DFT results

When TiVAl4B12 (No. 183) is calculated with r²SCAN, the magnetic moment is 0.00 μB/atom.

We ran HSE06 on Cs6ZnTl6Ge6 (R-3) (temperature: 300) and found that its lattice thermal conductivity along c at 300 K by the Boltzmann equation in HSE06 is 0.22 W/(m K).

We ran r²SCAN+U on CoFe2TcO6 (No. 146) and found that its magnetic moment is 0.40 μB/atom.

We ran r²SCAN+U on CuTcO4 (P3121) and found that its shear modulus is 5 GPa and its Young's modulus is 12 GPa.

When Pt2TiO6 (No. 136) is calculated with r²SCAN+U, the mean linear thermal expansion at 300 K in the full quasi-harmonic approximation by r2SCAN+U is 3.3 10⁻⁶/K, the share of the positive part of the expansion at 300 K that modes with a negative Grüneisen parameter cancel, by r2SCAN+U is 10 % and the ratio of the lattice thermal conductivity to the linear expansion at 300 K in r2SCAN+U is 9.20 MW/m.

When K3Sb7O9S3 (No. 173) is calculated with r²SCAN, the bulk modulus is 29 GPa.

We ran r²SCAN+rVV10 on BiSb2Te3 (No. 164) and found that its bulk modulus is 33 GPa.

We ran HSE06 on SrNb2O4 (Pbcm) and found that its magnetic moment is 0.00 μB/atom.

When Ti2Ta3 (No. 166) is calculated with r²SCAN+rVV10, the ratio of the second-greatest to the greatest of the three principal plasma energies is 0.94, the share of sunlight that a flat surface absorbs is 35 %, the transmittance of daylight through a film 10 nm thick is 41 %, the plasmonic quality −ε1/ε2 at 633 nm is 0.51, the reflectance at 633 nm is 54 % and the contrast of the reflectance between polarisations at 633 nm is 11 points.

When HfSn2S4 (No. 12) is calculated with r²SCAN+rVV10, the bulk modulus is 23 GPa.

We ran r²SCAN on Li2Ti3Pd2AuIn2Al (No. 119) and found that its volume is 16.6 Å³/atom.

We ran r²SCAN+U on MgFeAlO4 (No. 74) and found that its formation energy is -2.69 eV/atom.